* cubic platinum dialuminide (Fm-3m, #225), Si substitutional on Al (SiAl): RPBE on r2SCAN geometries (remark: not checked against measurements) solution energy (against bulk Si and bulk Al) 0.46 eV
* orthorhombic titanium monosilicide (Pnma, #62), Nb substitutional on Si (NbSi), rich limits set by the pure elements or spontaneous vacancies, ignoring other compounds: PBEsol on r2SCAN geometries (remark: not checked against measurements) solution energy (Ti-rich, Nb from bulk Nb) 1.69 eV, solution energy (Si-rich, Nb from bulk Nb) 3.40 eV
* trigonal tantalum hemicarbide (P-3m1, #164), Hf substitutional on Ta (HfTa), rich limits set by the pure elements or spontaneous vacancies, ignoring other compounds: PBEsol on r2SCAN geometries (remark: not checked against measurements) solution energy (Ta-rich, Hf from bulk Hf) 0.05 eV, solution energy (C-rich, Hf from bulk Hf) -0.95 eV
* hexagonal tantalum disilicide (P6222, #180), Sn substitutional on Ta (SnTa): optB86b-vdW on r2SCAN geometries (remark: not checked against measurements) solution energy (against bulk Sn and bulk Ta) 5.33 eV